Simulation summary

DFT (PBEsol) predicts that the band of the rock of CH3 bonded to Si (the lower in wavenumber of 2 such; 3 modes per cell) at the reacting site after the step SiMe3* → SiMe2* + Me* (earlier: SiMe3(NMe2) dissociates at its bond to NMe2) on bare (111)-oriented Al (slab model with a cell area of 1.1 nm²) (remark: such values missed their lab check in r2SCAN+rVV10; the product may have lower forms) has a harmonic band position averaged over modes with intensities as weights of 719 cm^-1. PBEsol on r²SCAN+rVV10 geometries predicts that La_Hf at the 180° domain wall on (010) in polar orthorhombic HfO2 (space group Pca2_1) (with the tetragonal pattern reversed and the polar layers in register, which is locally Pbca, at +1% biaxial strain across the polar axis, charge -1, defect at (0, 0, 0) of the non-polar parent's cell, one defect per 53 Å² of wall) (remark: not checked against measurements; uncorrected for its images' field, which can attract the wall) has a binding energy of the defect to the domain wall, positive for attraction of 0.080 eV and an absolute domain-to-domain energy difference of the defect of 0.000 eV.